First-principles data

We ran DFT-HSE06 on Sn₂HgZn₃Te₆ (P3m1, #156) and found that its enthalpy of formation is -0.34 eV per atom.